First-principles data

[r2SCAN+SOC] Pb₅SeS₄ in I4/mmm, #139: r2SCAN+SOC band gap = 0.08 eV